1. CaLa2Cd3 in P4/mmm: HSE06 K_0 38 GPa
2. intermetallic ScAu5 in P-62m: PBEsol K_0 153 GPa
3. GaSiSb in P-3m1: SevenNet-l3i5 (machine-learned potential) K_0 51 GPa
4. Ba2MgF6 (barium magnesium fluoride) in P-3m1: SevenNet-0+D3(BJ) (machine-learned potential) K_0 71 GPa